{"formula": "Zn2MgSe3", "sg": "No. 156", "xc": "GLLB-SC", "hole mass (harmonic mean over directions) [m_e]": 0.356}
{"formula": "CuAg3Cl4", "sg": "No. 121", "xc": "PBEsol+U", "hole mass (harmonic mean over directions) [m_e]": 0.877}
{"formula": "BiIrZr", "sg": "No. 216", "xc": "TASK", "hole mass (harmonic mean over directions) [m_e]": 0.160}
{"formula": "Sr2CsO6I", "sg": "No. 148", "xc": "PBEsol+D3(BJ)", "hole mass (harmonic mean over directions) [m_e]": 2.771, "shear modulus (Hill average) [GPa]": 25.07, "Young's modulus (Hill average) [GPa]": 65.95, "elastic constant C11 [GPa]": 119.3, "elastic constant C12 [GPa]": 59.47}